{"formula": "Lu₃BiO₆", "sg": "R-3, no. 148", "xc": "PBEsol", "remark": "doubtful", "reciprocal of the direction-averaged inverse hole effective mass [m_0]": 2.150}
{"formula": "ordered AlAs₀.₈Sb₀.₂", "sg": "I-4, no. 82", "case": "uniaxially strained by +0.75% along [001]", "xc": "PBEsol+D3", "computed direct band gap [eV]": 1.688}